Calculations on Ca2Rh3Cd in #166 (in the Ca2Rh3Zn lattice) with DFT-HSE06 (remark: without LO-TO splitting) yield a highest zone-center phonon frequency of 309 cm-1.